Zr₂RuZn (P4/mmm) was studied in DFT-r2SCAN, where its product of resistivity and electron mean free path along the c direction equals 20.23 10⁻¹⁶ Ω m².
SrPdIrGe₂ (I-4m2) was studied in DFT-r2SCAN, where its product of resistivity and electron mean free path along the c direction equals 23.73 10⁻¹⁶ Ω m².
Within DFT-r2SCAN, MgScHf (P4/nmm) is found to have a product of resistivity and electron mean free path along the c direction of 70.85 10⁻¹⁶ Ω m².
ZrMo (P4/nmm) was studied in r2SCAN+D3(BJ)-ATM, where its product of resistivity and electron mean free path along the c direction equals 13.11 10⁻¹⁶ Ω m².
BaCuZnGa₂ (I-4m2) was studied in DFT-PBEsol, where its product of resistivity and electron mean free path along the c direction equals 14.31 10⁻¹⁶ Ω m².
Within DFT-r2SCAN, Ca₃Zn (P-6m2) is found to have a product of resistivity and electron mean free path along the c direction of 12.46 10⁻¹⁶ Ω m².
NbTa₂C₂ (R-3m) (on the lattice of NbV2C2) was studied in DFT-PBEsol, where its product of resistivity and electron mean free path along the c direction equals 8.771 10⁻¹⁶ Ω m².
Within DFT-PBEsol, AgHfZn₄ (P6/mmm) (on the lattice of MgHfZn4) is found to have a product of resistivity and electron mean free path along the c direction of 8.854 10⁻¹⁶ Ω m².
Within DFT-r2SCAN, BaPt₃B₂ (P6/mmm) is found to have a product of resistivity and electron mean free path along the c direction of 9.080 10⁻¹⁶ Ω m².
BaNbAuAs2 (I-4m2) (on the lattice of BaNbNiAs2) was studied in DFT-r2SCAN, where its product of resistivity and electron mean free path along the c direction equals 34.66 10⁻¹⁶ Ω m².
Within DFT-PBEsol, SrAlSi (P4/nmm) is found to have a product of resistivity and electron mean free path along the c direction of 23.55 10⁻¹⁶ Ω m².
Ti₃Zn₂Ga (P-3m1) (on the lattice of Sc3Zn2Ga) was studied in DFT-r2SCAN, where its product of resistivity and electron mean free path along the c direction equals 17.07 10⁻¹⁶ Ω m².